First-principles data

Crystal, Space group, Case, Method, Remark, Result
CaSc2MoO6, R3, "H substituting for O (4-fold site), 1 in 24", HISS, doubtful, theoretical maximum bandgap in the neighbourhood of the Fermi energy 2.594 eV
CsNaCuP, P2₁/m, "Si dopant on a P site, substituted fraction x = 1/8", PBEsol, -, energy of substitution 2.04 eV
Pd₈CuIn₂, -, "(100) slab, ~13 Å thick, indexed on the ordered crystal's axes", HSE03, doubtful: this k-mesh is coarse for a metal, work function 4.29 eV
TlCu₂InCl₆, R-3, -, PBEsol, -, a-axis length 6.589 Å; c lattice constant 21.54 Å
EuIrPt, Imma, -, PBEsol, -, net spin moment 2.21 μB per atom
Cs₂AuCuTeSe, P1, -, PBEsol, doubtful: it relaxed to a cell whose proportions differ from the given one's by over 8%, average volume per atom 39.4 Å3/atom
SrHfIr2Al, I-4m2, "Ta substituting for Hf, 1 in 5", r2SCAN, -, a-axis length 4.261 Å; c lattice constant 11.36 Å; average distance from the impurity site to the 4 nearest atoms 2.553 Å; change in cell volume per atom -0.675 %
NiPt2AgCu4, Pmm2, -, PBEsol, -, theoretical band gap 0.00 eV